First-principles data

At the r2SCAN on HSE06 geometries level, magnesium on a lattice site (Mg_Si) in elemental silicon (charge -1, spin 1/2, about C3v symmetry, nucleus: Si with 4 Si at 2.34 to 2.36 Å, 6.17 Å from the atom with the most spin, mean of 3 alike) shows a net unpaired spin inside the atomic Voronoi polyhedron of 0.018 electrons.
At the hybrid DFT (HSE06) level, the carbon vacancy paired with chlorine on the carbon site (V_C–Cl_C) in 4H-carborundum (4H polytype, charge +2, spin 1/2, on the quasi-cubic site of C and the quasi-cubic site of C, about C1 symmetry, nucleus: Si with 3 C at 1.87 to 1.90 Å and 1 Si at 2.65 Å, with the most spin) shows a net unpaired spin inside the atomic Voronoi polyhedron of 0.249 electrons, a PAW-sphere s spin population of the atom of 0.028 electrons, a p-orbital spin population in the atom's PAW sphere of 0.095 electrons and a d-orbital spin population in the atom's PAW sphere of 0.006 electrons.
According to r2SCAN on HSE06 geometries, titanium at an interstitial site (Tiᵢ) in monoclinic hafnium dioxide (charge -1, spin 1/2, about C1 symmetry, nucleus: Hf with 7 O at 2.03 to 2.27 Å, 5.09 Å from the atom with the most spin) has a net unpaired spin inside the atomic Voronoi polyhedron of 0.007 electrons.
At the r2SCAN on HSE06 geometries level, titanium on the silicon site (Ti_Si) in sinoite (disilicon dinitride oxide) (charge -2, spin 1, about C1 symmetry, nucleus: Si with 3 N at 1.64 to 1.75 Å and 1 O at 1.65 Å, 3.13 Å from the atom with the most spin) (remark: this charge is never the stable one; the ground state is unsure) shows a net unpaired spin inside the atomic Voronoi polyhedron of 0.019 electrons.
According to PBEsol on HSE06 geometries, the phosphorus vacancy (V_P) in gallium(III) phosphide (charge +2, spin 1/2, about C3v symmetry, nucleus: P with 4 Ga at 2.35 to 2.36 Å, 5.77 Å from the atom with the most spin, mean of 3 alike) (remark: this charge is never the stable one) has a net unpaired spin inside the atomic Voronoi polyhedron of 0.008 electrons.
According to DD-PBE0 on HSE06 geometries, the oxygen vacancy paired with the oxygen vacancy (V_O–V_O) in hexagonal lanthanum(III) oxide (P3̄m1) (charge -2, spin 1, on the O site with 6 La at a mean 2.73 Å and the O site with 4 La at a mean 2.39 Å, about Cs symmetry, nucleus: La with 6 O at 2.38 to 2.85 Å, 3.69 Å from the atom with the most spin) has a net unpaired spin inside the atomic Voronoi polyhedron of 0.084 electrons.
At the r2SCAN on HSE06 geometries level, the silicon self-interstitial (Siᵢ) in zinc-blende Si₀.₅Ge₀.₅ (F4̄3m) (an ordered alloy, charge -1, spin 1/2, about C1 symmetry, nucleus: Si with 4 Ge at 2.40 to 2.41 Å, 2.96 Å from the atom with the most spin, mean of 2 alike) (remark: the state is in doubt; probably depends on the cell's size) shows a net unpaired spin inside the atomic Voronoi polyhedron of 0.032 electrons.
At the DD-PBE0 on HSE06 geometries level, fluorine at an interstitial site paired with germanium on the silicon site (Fᵢ–Ge_Si) in alpha-quartz silicon dioxide (charge 0, spin 1/2, about C1 symmetry, nucleus: Si with 4 O at 1.60 to 1.67 Å, 1.67 Å from the atom with the most spin) (remark: HSE06, which gave the structure, may spread the hole too far) shows a net unpaired spin inside the atomic Voronoi polyhedron of -0.006 electrons.
According to r2SCAN on HSE06 geometries, the oxygen self-interstitial (Oᵢ) in rutile stannic oxide (P4₂/mnm) (charge +1, spin 1/2, about C1 symmetry, nucleus: Sn with 6 O at 1.96 to 2.10 Å, 2.09 Å from the atom with the most spin) has a net unpaired spin inside the atomic Voronoi polyhedron of 0.000 electrons.
According to r2SCAN on HSE06 geometries, tantalum on the silicon site (Ta_Si) in β-trisilicon tetranitride (charge 0, spin 1/2, about Cs symmetry, nucleus: Ta with 5 N at 1.94 to 2.73 Å, part of the defect and with the most spin) has a net unpaired spin inside the atomic Voronoi polyhedron of 0.604 electrons.
At the hybrid DFT (HSE06) level, the silicon vacancy (V_Si) in hafnon (hafnium orthosilicate) (charge +1, spin 3/2, about Cs symmetry, nucleus: Si with 5 O at 1.65 to 1.78 Å, part of the defect, 3.28 Å from the atom with the most spin) (remark: this charge is never the stable one; a lower, rearranged state exists; the state is in doubt; the ground state is unsure) shows a net unpaired spin inside the atomic Voronoi polyhedron of -0.017 electrons, a PAW-sphere s spin population of the atom of -0.003 electrons, a p-orbital spin population in the atom's PAW sphere of -0.008 electrons and a d-orbital spin population in the atom's PAW sphere of -0.005 electrons.
According to DD-PBE0 on HSE06 geometries, hydrogen at an interstitial site paired with hydrogen at an interstitial site (Hᵢ–Hᵢ) in magnesia (charge -1, spin 1/2, about D2h symmetry, nucleus: Mg with 2 H at 1.76 Å and 4 O at 2.03 to 2.14 Å, 1.76 Å from the atom with the most spin, mean of 2 alike) (remark: this charge is never the stable one) has a net unpaired spin inside the atomic Voronoi polyhedron of 0.006 electrons.
According to PBEsol on HSE06 geometries, the gallium vacancy paired with titanium on the gallium site (V_Ga–Ti_Ga) in monoclinic gallia (charge 0, spin 1, on the Ga site with 4 O at a mean 1.84 Å and the Ga site with 4 O at a mean 1.84 Å, about C2h symmetry, nucleus: Ti with 6 O at 1.96 to 1.97 Å, part of the defect, 3.71 Å from the atom with the most spin) has a net unpaired spin inside the atomic Voronoi polyhedron of -0.003 electrons.